Computed values

Calculations on a surface O atom (bonded to Hf, and to V of the adsorbate; accepting an H bond from O; level with the adsorbate-free surface's top heavy atom) beside the adsorbed product of the step O-H* + VO(OiPr)3 → O-VO(OiPr)2* + iPrOH on hydroxylated monoclinic HfO2(-111) surface (2.3 terminal OH/nm², 2.3 bridging OH/nm²) (0.76 nm⁻² coverage) with r2SCAN on r2SCAN+rVV10 geometries (remark: the product may have lower forms) yield an O Bader charge (ground state) of -1.07 e and a Bader charge of O with the core hole (hole charge included) of -0.69 e.